PBEsol+U predicts that ZrNbO4 (I41md) has an ε∞ of 5.60, an ionic permittivity of 36.0, a refraction index of 2.37, a birefringence of 0.071, a below-gap reflectance of 0.165 and a clamped-ion polarisability of 10.7 Å³ per formula unit.
hybrid DFT (HSE06) predicts that cobalt niobate (Pbcn) has an ε∞ of 4.93, a refraction index of 2.22, a birefringence of 0.117, a below-gap reflectance of 0.144 and a clamped-ion polarisability of 13.9 Å³ per formula unit.
Experiment gives CdO (cubic, Fm-3m) an electronic permittivity of 5.3. Experiment gives CdO (phase not stated) a refractive index of 2.49 (298 K, lithium line). hybrid DFT (HSE06) gives cadmium oxide (P6_3mc) an ε∞ of 4.78, a refraction index of 2.19, a birefringence of 0.013, a below-gap reflectance of 0.139 and a clamped-ion polarisability of 4.34 Å³ per formula unit.
r²SCAN and r²SCAN+rVV10 predicts that Rb6HgSe4 (P6_3mc) has an ε∞ of 3.89, an ionic permittivity of 3.60, a refraction index of 1.97, a birefringence of 0.024, a below-gap reflectance of 0.107 and a clamped-ion polarisability of 47.3 Å³ per formula unit.
hybrid DFT (HSE06) predicts that La2W2O9 (P-1) has an ε∞ of 4.26, a refraction index of 2.06, a birefringence of 0.153, a below-gap reflectance of 0.121 and a clamped-ion polarisability of 21.8 Å³ per formula unit.
r²SCAN+U predicts that Ca3CoScO6 (R-3c) has an ε∞ of 4.33, an ionic permittivity of 9.37, a refraction index of 2.08, a birefringence of 0.192, a below-gap reflectance of 0.123 and a clamped-ion polarisability of 15.9 Å³ per formula unit.
DFT (r2SCAN) predicts that Ga5P3Se2S (Pmm2) has an ε∞ of 7.84, an ionic permittivity of 2.86, a refraction index of 2.80, a birefringence of 0.040, a below-gap reflectance of 0.224 and a clamped-ion polarisability of 40.1 Å³ per formula unit.
DFT (r2SCAN) gives MgZnO2 (R-3m) an ε∞ of 3.71, an ionic permittivity of 12.0, a refraction index of 1.93, a birefringence of 0.017, a below-gap reflectance of 0.100 and a clamped-ion polarisability of 4.31 Å³ per formula unit.